First-principles data

| compound | space group | case | functional | net magnetization [μ_B/atom] |
|---|---|---|---|---|
| FePd (112̄0) surface | No. 166 | film thickness 4.1 Å | DFT-PBE | 1.7 |
| L11 NiCu (112̄0) surface | - | film thickness 3.7 Å | DFT-PBEsol | 0.2 |